DFT results

r2SCAN run on CsZn2(BO3)Cl2 [R32] finished: α_e = 3.14, electron-polaron binding energy E_b = 108 meV, polaron effective mass m*_p (electron) = 0.95 m_0, hole polaron coupling constant (Froehlich alpha) = 7.87, average energy of the polar longitudinal-optic modes = 33 meV
r2SCAN run on Ba2YC2O6F3 [No. 60], for T = 600 K finished: lattice thermal conductivity (k_L) = 1.0 W/m·K, lattice thermal conductivity without isotope scattering = 1.0 W/m·K, κ_ph with boundary scattering for 100 nm grains = 0.96 W/m·K, lattice heat diffusivity = 0.40 mm²/s, C_V = 2.60 MJ/(m³ K), heat-capacity-weighted anharmonic linewidth (% of frequency) = 7.0